Q: What does PBEsol give for the band of the Si-O stretch of OH bonded to Si (mixed with the bend of OH bonded to Si; motion of the slab's own bonds; 5 modes per cell) at the reacting site before the step O-H* + GaMe3 → O-GaMe2* + CH4 on SiO2(101) (α-cristobalite, 4.9 single silanols/nm²) (1.6 nm² cell) (remark: not checked against measurements; rough, from few k-points)?
A: The infrared band strength per cell, summed over the two in-plane axes is 610 km/mol.